First-principles data

We ran r²SCAN on monoclinic Sr2CoMnO5 [Cm] and found that its magnetic moment is 0.00 μB per atom.
When hexagonal LaPt4B [P6/mmm] is calculated with r²SCAN, the magnetic moment is 0.00 μB per atom.